formula	symmetry	case	method	remark	surface energy [J m-2]
GeO2	I41/amd	(101) surface	PBEsol	-	0.84
Y6Al2BC(100)	Fm-3m	-	r2SCAN	-	1.05
LiGa3SnP4(0001)	P63mc	-	r2SCAN+rVV10	may be polar	0.83
InAl3As4(104)	I-42m	-	r2SCAN+rVV10	-	0.90
Zr8Re(0001)	R-3	-	r2SCAN	-	1.69
Be2PdSe2S(116)	P-4m2	-	r2SCAN	-	0.63
ReTcSe2S2(01-1)	P-1	-	r2SCAN+rVV10	-	0.63
SiPF7(10-10)	R3m	-	r2SCAN+rVV10	-	0.10
orthorhombic BaNi2P4(211)	-	spin polarisation off	r2SCAN	-	0.68
Ta2WTc(211)	Fm-3m	-	r2SCAN	-	3.42
Mo5GeB2	I4/mcm	(213) surface	r2SCAN	-	2.66
SnGeSbP(110)	P4mm	-	r2SCAN+rVV10	-	0.57
Ca2(O2)F2(001)	C2/m	-	r2SCAN+rVV10	-	0.57
K2Sn2S3(100)	I213	-	r2SCAN+rVV10	-	0.32
Cd2TiSnO6	P21/c	(001) surface	r2SCAN	-	1.19
Ba8Au4AsP3(111)	Pm-3m	-	r2SCAN+rVV10	may be polar	0.75